Simulation summary

Li8TaNb7O24 [R3] by r2SCAN => elastic tensor component C11 211 GPa, elastic tensor component C12 61.5 GPa, elastic tensor component C13 71.2 GPa, elastic tensor component C33 247 GPa, elastic tensor component C44 63.5 GPa, elastic tensor component C14 -9.2 GPa